Relaxed structures from a DFT study of a free-standing 2.44 nm diameter [100] nanowire of IrAl (Pm-3m); 104 atoms per repeat

They can include metastable forms, forms that only their symmetry keeps from distorting, and reference structures, such as a clean host or a free molecule. Many lattices were held, and may come from another functional.

A wire (52 Al and 52 Ir atoms), relaxed in PBEsol:
104
Lattice="2.994 0 0 0 35.5 0 0 -17.75 30.7439" pbc="T F F"
Al 1.497 6.1 3.638
Al 1.497 9.459 3.584
Ir 0 7.817 4.814
Ir 0 10.834 4.962
Ir 0 4.77 5.075
Ir 0 13.771 5.178
Al 1.497 3.119 6.311
Al 1.497 6.287 6.414
Al 1.497 9.336 6.373
Al 1.497 12.29 6.434
Al 1.497 15.392 6.373
Ir 0 4.849 7.949
Ir 0 7.818 7.871
Ir 0 1.905 7.965
Ir 0 10.771 7.952
Ir 0 13.736 7.989
Ir 0 16.681 7.997
Al 1.497 0.245 9.162
Al 1.497 18.304 9.279
Al 1.497 3.31 9.374
Al 1.497 6.298 9.375
Al 1.497 9.279 9.388
Al 1.497 12.274 9.406
Al 1.497 15.273 9.408
Ir 0 -0.994 10.811
Ir 0 1.875 10.913
Ir 0 4.826 10.908
Ir 0 7.792 10.893
Ir 0 10.76 10.915
Ir 0 13.736 10.922
Ir 0 16.685 10.947
Ir 0 19.485 10.895
Al 1.497 -2.448 12.103
Al 1.497 0.344 12.327
Al 1.497 3.297 12.368
Al 1.497 6.284 12.377
Al 1.497 9.27 12.381
Al 1.497 12.255 12.386
Al 1.497 15.25 12.388
Al 1.497 18.272 12.429
Ir 0 -1.258 13.859
Ir 0 1.787 13.887
Ir 0 4.792 13.886
Ir 0 7.775 13.882
Ir 0 10.747 13.885
Ir 0 13.714 13.886
Ir 0 16.656 13.899
Ir 0 19.553 13.923
Al 1.497 -2.574 15.372
Al 1.497 0.285 15.372
Al 1.497 3.281 15.372
Al 1.497 6.275 15.372
Al 1.497 9.264 15.372
Al 1.497 12.248 15.372
Al 1.497 15.228 15.372
Al 1.497 18.255 15.372
Ir 0 16.656 16.845
Ir 0 19.553 16.821
Ir 0 -1.258 16.885
Ir 0 1.787 16.856
Ir 0 4.792 16.858
Ir 0 7.775 16.862
Ir 0 10.747 16.858
Ir 0 13.714 16.858
Al 1.497 18.272 18.315
Al 1.497 0.344 18.417
Al 1.497 3.297 18.376
Al 1.497 6.284 18.367
Al 1.497 9.27 18.363
Al 1.497 12.255 18.358
Al 1.497 15.25 18.356
Al 1.497 -2.448 18.641
Ir 0 1.875 19.831
Ir 0 4.826 19.835
Ir 0 10.76 19.829
Ir 0 13.736 19.822
Ir 0 16.685 19.797
Ir 0 19.485 19.848
Ir 0 -0.994 19.933
Ir 0 7.792 19.851
Al 1.497 12.274 21.338
Al 1.497 15.273 21.336
Al 1.497 3.31 21.37
Al 1.497 6.298 21.369
Al 1.497 9.279 21.355
Al 1.497 18.304 21.465
Al 1.497 0.245 21.582
Ir 0 16.681 22.747
Ir 0 1.905 22.778
Ir 0 4.849 22.794
Ir 0 10.771 22.792
Ir 0 13.736 22.755
Ir 0 7.818 22.873
Al 1.497 6.287 24.33
Al 1.497 12.29 24.31
Al 1.497 3.119 24.433
Al 1.497 9.336 24.371
Al 1.497 15.392 24.371
Ir 0 13.771 25.566
Ir 0 4.77 25.669
Ir 0 10.834 25.782
Ir 0 7.817 25.93
Al 1.497 6.1 27.106
Al 1.497 9.459 27.16

A wire (52 Al and 52 Ir atoms), relaxed in r2SCAN:
104
Lattice="2.994 0 0 0 35.5 0 0 -17.75 30.7439" pbc="T F F"
Al 1.497 6.098 3.623
Al 1.497 9.46 3.572
Ir 0 7.812 4.786
Ir 0 10.823 4.948
Ir 0 4.766 5.05
Ir 0 13.808 5.163
Al 1.497 3.119 6.294
Al 1.497 6.283 6.393
Al 1.497 9.336 6.36
Al 1.497 12.307 6.395
Al 1.497 15.41 6.36
Ir 0 1.89 7.937
Ir 0 4.847 7.933
Ir 0 7.817 7.857
Ir 0 10.779 7.935
Ir 0 13.742 7.974
Ir 0 16.695 7.985
Al 1.497 0.24 9.143
Al 1.497 3.294 9.348
Al 1.497 18.298 9.287
Al 1.497 6.294 9.363
Al 1.497 9.285 9.374
Al 1.497 12.28 9.391
Al 1.497 15.285 9.395
Ir 0 -1.014 10.78
Ir 0 1.866 10.898
Ir 0 4.817 10.895
Ir 0 7.791 10.883
Ir 0 10.762 10.907
Ir 0 13.742 10.915
Ir 0 16.695 10.947
Ir 0 19.505 10.877
Al 1.497 -2.453 12.082
Al 1.497 0.325 12.301
Al 1.497 3.284 12.359
Al 1.497 6.274 12.368
Al 1.497 9.267 12.374
Al 1.497 12.258 12.381
Al 1.497 15.256 12.385
Al 1.497 18.296 12.415
Ir 0 -1.282 13.845
Ir 0 1.763 13.879
Ir 0 4.776 13.882
Ir 0 7.766 13.878
Ir 0 10.746 13.884
Ir 0 13.721 13.885
Ir 0 16.672 13.895
Ir 0 19.572 13.928
Al 1.497 -2.544 15.372
Al 1.497 0.272 15.372
Al 1.497 3.261 15.372
Al 1.497 6.262 15.372
Al 1.497 9.257 15.372
Al 1.497 12.249 15.372
Al 1.497 15.241 15.372
Al 1.497 18.259 15.372
Ir 0 16.672 16.849
Ir 0 19.572 16.816
Ir 0 -1.282 16.899
Ir 0 1.763 16.865
Ir 0 4.776 16.862
Ir 0 7.766 16.866
Ir 0 10.746 16.86
Ir 0 13.721 16.859
Al 1.497 18.296 18.329
Al 1.497 0.325 18.443
Al 1.497 3.284 18.385
Al 1.497 6.274 18.376
Al 1.497 9.267 18.37
Al 1.497 12.258 18.363
Al 1.497 15.256 18.359
Al 1.497 -2.453 18.662
Ir 0 1.866 19.846
Ir 0 4.817 19.849
Ir 0 10.762 19.836
Ir 0 13.742 19.829
Ir 0 16.695 19.797
Ir 0 7.791 19.861
Ir 0 19.505 19.867
Ir 0 -1.014 19.964
Al 1.497 15.285 21.349
Al 1.497 3.294 21.396
Al 1.497 6.294 21.381
Al 1.497 9.285 21.37
Al 1.497 12.28 21.352
Al 1.497 18.298 21.457
Al 1.497 0.239 21.601
Ir 0 1.89 22.806
Ir 0 4.847 22.811
Ir 0 10.779 22.809
Ir 0 13.742 22.77
Ir 0 16.695 22.759
Ir 0 7.817 22.887
Al 1.497 12.307 24.349
Al 1.497 6.283 24.351
Al 1.497 9.336 24.384
Al 1.497 15.41 24.384
Al 1.497 3.119 24.45
Ir 0 13.808 25.581
Ir 0 4.766 25.694
Ir 0 10.823 25.796
Ir 0 7.812 25.958
Al 1.497 6.098 27.121
Al 1.497 9.46 27.171
